Simulation summary

- Al2C3N6 (R-3c): SevenNet-l3i5 (machine-learned potential) volume 11.0 Å³ per atom
- monoclinic NiCu2SiO4 (P2/m), -0.8% [001] uniaxial strain: HLE17 net moment 0.25 μB per atom